Crystal & Space group & Case & Theory & Remark & Formation energy [eV] \\
\hline
Al2GaIn3N6 & P3m1 & neutral N vacancy (next to 4 Al), 36-atom supercell, referenced to the pure elements & PBEsol & doubtful: it includes the strain energy of another functional's geometry & 4.6 \\
cubic Laves phase Au2Bi & - & neutral Au vacancy, Bi-rich limit, 24-atom supercell & PBEsol & doubtful & 0.7 \\
TiNbGe4 & F222 & neutral O interstitial, 36-atom cell, from the pure elements & r²SCAN & - & -0.3 \\
fluorite-type Cl2Sr & - & neutral Sr vacancy, Sr-rich limit, 24-atom supercell & MACE-MPA-0 (machine-learned potential) & - & 9.8 \\
BLiO2 & P21/c & neutral B vacancy, 32-atom supercell, referenced to the pure elements & PBE & doubtful: it includes the strain energy of another functional's geometry & 10.4 \\
Ge2Sn & P3m1 & neutral Ge antisite on the Sn site (site 2 of 2), Sn-rich limit, 24-atom supercell & PBE & - & -0.1 \\
ordered HfSSe0.5Te0.5 & P3m1 & neutral Se vacancy, 24-atom supercell, referenced to the pure elements & PET-OMat-S (machine-learned potential) & doubtful: it includes the strain energy of another functional's geometry & 3.4 \\
ordered Sn0.5Ge0.25Si0.25O2 & C2 & neutral interstitial Li, 24-atom supercell, referenced to the pure elements & PBE & doubtful: it includes the strain energy of another functional's geometry & 0.0 \\
Al2Rh & P4/mmm & neutral Rh interstitial, 24-atom cell, Al-rich & MACE-MPA-0 (machine-learned potential) & - & -0.1 \\
YScTa2O8 & P2 & neutral Y-on-Ta antisite (site 2 of 2), 24-atom cell, from the pure elements & PBEsol & - & 4.3 \\
HfZrC2 & P4/mmm & neutral C vacancy (next to 4 Hf and 2 Zr), 32-atom cell, from the pure elements & PBE & - & 1.3 \\
ordered PbS0.5Se0.5 & R-3m & neutral S antisite on the Se site, 28-atom supercell, referenced to the pure elements & LDA & doubtful & -0.2 \\